Computed values

r²SCAN predicts that Pb2SO5 in C2/m (+1% (001) biaxial strain) has a largest S–ligand distance in the first coordination shell of 1.487 Å and a strain perpendicular to the (001) plane of -0.775 %.
PBE predicts that La4TeS3O4 in Cm (-1% (100) biaxial strain) has a largest S–ligand distance in the first coordination shell of 2.430 Å and a strain perpendicular to the (100) plane of 0.820 %.
PBE gives AuCu2AsSe3S in Cm ([001] axis strained uniaxially by -1.5%) a largest S–ligand distance in the first coordination shell of 2.463 Å and a mean transverse normal strain of 0.537 %.
PBE predicts that PbZrS3 in Pnma (-2.4% (010) biaxial strain) has a largest S–ligand distance in the first coordination shell of 2.925 Å and a strain perpendicular to the (010) plane of 0.793 %.